Simulation summary

Within HSE06 + SOC, holes in Ta2O5 [Pmmn] is found to have a thermoelectric power (TEP) at 600 K with doping of 1e+18 per cubic centimetre of 745 μV/K, a thermoelectric power (TEP) at 600 K with doping of 1e+19 per cubic centimetre of 547 μV/K, a thermoelectric power (TEP) at 600 K with doping of 1e+20 per cubic centimetre of 350 μV/K and a thermoelectric power (TEP) at 600 K with doping of 1e+21 per cubic centimetre of 165 μV/K.
Within HSE06 + SOC, electron transport in cubic BiCs₃ [Fm-3m, No. 225] is found to have a thermoelectric power (TEP) at 600 K with doping of 1e+18 per cubic centimetre of -329 μV/K, a thermoelectric power (TEP) at 600 K with doping of 1e+19 per cubic centimetre of -159 μV/K and a thermoelectric power (TEP) at 600 K with doping of 1e+20 per cubic centimetre of -52 μV/K.
Within HSE06 + SOC, holes in Zr2Pd2AlBi [I-42d] is found to have a thermoelectric power (TEP) at 600 K with doping of 1e+18 per cubic centimetre of 580 μV/K, a thermoelectric power (TEP) at 600 K with doping of 1e+19 per cubic centimetre of 524 μV/K, a thermoelectric power (TEP) at 600 K with doping of 1e+20 per cubic centimetre of 330 μV/K and a thermoelectric power (TEP) at 600 K with doping of 1e+21 per cubic centimetre of 151 μV/K.
Within r²SCAN + SOC, p-type transport in trigonal Be₂CaP₂ [P-3m1, No. 164] (remark: The undoped crystal's own electrons and holes change the coefficient by 10 μV/K or more up to 10¹⁸ per cm³ at 900 K, and the second set's often at heavier doping and lower temperature too. Those values hang on the gap, and on giving electrons and holes the same relaxation time. r2SCAN usually makes a gap too narrow. HSE06 gives these bands a gap of 1.36 eV) is found to have a thermoelectric power (TEP) at 600 K with doping of 1e+18 per cubic centimetre of 535 μV/K, a thermoelectric power (TEP) at 600 K with doping of 1e+19 per cubic centimetre of 340 μV/K, a thermoelectric power (TEP) at 600 K with doping of 1e+20 per cubic centimetre of 160 μV/K and a thermoelectric power (TEP) at 600 K with doping of 1e+21 per cubic centimetre of 53 μV/K.